| crystal | system | method | remark | result |
|---|---|---|---|---|
| a free-standing (101) film of 12 cation layers cut from polar orthorhombic (Pca21) HfO2 | polar axis c, 1×2 cell, with 1 × (O²⁻ added on the positive face and O²⁻ taken off on the negative face) per 73 Å² cell | r²SCAN+rVV10 | the same calculation in HSE06 missed its lab check; the k-mesh can miss a band edge | ionisation energy (from the bulk band edge, polarization's positive face) 7.26 eV; ionisation energy (from the bulk band edge, polarization's negative face) 6.43 eV |
| unsupported 6-cation-layer (100) slab cleaved from ferroelectric o-Hf₀.₅Zr₀.₅O₂ (Pca21) | P ∥ c, alternating Hf/Zr planes, 1 HF(ads)/26 Å² on each face | HSE06 on r²SCAN+rVV10 geometries | not checked against measurements; sensitive to the arrangement of H; the k-mesh can miss a band edge | ionisation energy (polarization's positive face) 8.57 eV; ionisation energy (polarization's negative face) 8.80 eV; electron affinity (polarization's positive face) 2.98 eV; electron affinity (polarization's negative face) 3.20 eV; calculated band gap (counting any surface states) 5.59 eV |